## tetragonal ScPtCuZn [#119], with the lattice vectors of ScPtPdZn
DFT-r2SCAN results
remark: without LO-TO splitting
ω_max(Γ): 257 1/cm

## monoclinic Nb₃CuRh₂ [#12]
PET-OMat-S (machine-learned potential) results
K0: 197 GPa

## monoclinic MnRh₂ [#12]
DFT-HSE06 results
remark: not the ground state
ΔEf: -0.28 eV/atom

## hexagonal MnAl₂Si [#194]
SevenNet-l3i5 (machine-learned potential) results
lowest optical-branch frequency at the BZ center (negative for an imaginary mode): 112.8 1/cm